compound, system, functional, remark, "one third of the trace of the 47Ti hyperfine tensor A, atom with the most spin, charge state -1 [MHz]"
Ti on Ga's site with added H near the interface of amorphous Al2O3 on β-Ga2O3(-201), 2.3 Å into the β-Ga2O3 from interface 1, HSE06, one site in one model; its depth differs with its charge; this method missed its lab check, 27.6